We ran r²SCAN+rVV10 on BaYAgTe2S (Cmcm) and found that its r.m.s. amplitude of vibration of yttrium parallel to the a axis at 298 K is 0.088 Å, its rms vibrational amplitude of Y in the b direction at 298 K is 0.099 Å, its u_rms of Y along c at 298 K is 0.101 Å, its r.m.s. amplitude of vibration of tellurium parallel to the a axis at 298 K is 0.099 Å, its rms vibrational amplitude of Te in the b direction at 298 K is 0.095 Å and its u_rms of Te along c at 298 K is 0.096 Å.